First-principles data

- cristobalite-type boron orthophosphate: DFT-r2SCAN elastic constant (C16) 0.1 GPa
- KB21H18 (C2): DFT-r2SCAN elastic constant (C44) 3.2 GPa, elastic constant (C55) 2.9 GPa, elastic constant (C66) 5.2 GPa, elastic constant (C15) 0.3 GPa, elastic constant (C25) 0.8 GPa, elastic constant (C35) 2.4 GPa
- ordered PbZr0.75Ti0.25O3 (Cm): DFT-r2SCAN elastic constant (C11) 183 GPa, elastic constant (C12) 72.5 GPa, elastic constant (C13) 107 GPa, elastic constant (C22) 238 GPa, elastic constant (C23) 99.6 GPa, elastic constant (C33) 161 GPa
- AgCd2InS4 (I-42m): r²SCAN+rVV10 and r²SCAN elastic constant (C11) 74.0 GPa, elastic constant (C12) 58.0 GPa, elastic constant (C13) 57.5 GPa, elastic constant (C33) 72.1 GPa, elastic constant (C44) 22.0 GPa, elastic constant (C66) 23.1 GPa
- Ag3SbSe2S2 (C2): r²SCAN+rVV10 and r²SCAN elastic constant (C11) 53.1 GPa, elastic constant (C12) 31.6 GPa, elastic constant (C13) 29.0 GPa, elastic constant (C22) 44.9 GPa, elastic constant (C23) 37.3 GPa, elastic constant (C33) 67.7 GPa
- Al3Ca3SbSi2O14 (P321): DFT-r2SCAN elastic constant (C11) 168 GPa, elastic constant (C12) 83.2 GPa, elastic constant (C13) 83.4 GPa, elastic constant (C33) 242 GPa, elastic constant (C44) 51.1 GPa, elastic constant (C14) -1.7 GPa
- GeNb2O6 (R3): DFT-r2SCAN elastic constant (C11) 162 GPa, elastic constant (C12) 71.7 GPa, elastic constant (C13) 7.6 GPa, elastic constant (C33) 115 GPa, elastic constant (C44) 38.6 GPa, elastic constant (C14) 2.2 GPa
- ordered BeSnAs0.5P1.5 (C2): DFT-r2SCAN elastic constant (C46) -1.2 GPa
- WPdBaO6 (P312): DFT-r2SCAN elastic constant (C11) 186 GPa, elastic constant (C12) 98.8 GPa, elastic constant (C13) 62.0 GPa, elastic constant (C33) 107 GPa, elastic constant (C44) 33.6 GPa, elastic constant (C15) -14.3 GPa
- Mg3TeSe2 (Cc): r²SCAN+rVV10 and r²SCAN elastic constant (C46) -6.8 GPa
- Ga3Na4Ge3O12I sodalite: DFT-r2SCAN elastic constant (C11) 76.2 GPa, elastic constant (C12) 48.7 GPa, elastic constant (C44) 26.2 GPa
- ZnFeTiP3O12 (R3c): r²SCAN+U and HSE06 elastic constant (C11) 256 GPa, elastic constant (C12) 120 GPa, elastic constant (C13) 92.4 GPa, elastic constant (C33) 212 GPa, elastic constant (C44) 43.3 GPa, elastic constant (C14) -2.9 GPa
- LaZnFeSnO6 (Pc): r²SCAN+U and HSE06 elastic constant (C46) -6.8 GPa
- CdSiN2 (Pna2_1): DFT-r2SCAN elastic constant (C44) 104 GPa, elastic constant (C55) 71.5 GPa, elastic constant (C66) 112 GPa
- WZn2CaN4 (Pmn2_1): DFT-r2SCAN elastic constant (C44) 38.3 GPa, elastic constant (C55) 60.1 GPa, elastic constant (C66) 61.9 GPa
- ferroelectric tin hypothiodiphosphate: DFT-r2SCAN elastic constant (C11) 45.4 GPa, elastic constant (C12) 7.2 GPa, elastic constant (C13) 8.7 GPa, elastic constant (C22) 23.7 GPa, elastic constant (C23) 10.9 GPa, elastic constant (C33) 19.5 GPa